Task: estimate the GGA-PBE result for Sc3InN4 (space group C2/m) (at 1.5 GPa).
Answer: static relative permittivity 48.0